Computed values

GGA-PBEsol run on Rh [Fm3̄m, No. 225], silver atoms randomly occupying rhodium lattice sites, concentration of 12.0 per 100 host sites finished: typical nearest-neighbour Ag–Ag separation = 2.70 Å, typical distance d(Ag–Rh) to the closest Rh atom = 2.70 Å, typical nearest-neighbour Rh–Rh separation = 2.63 Å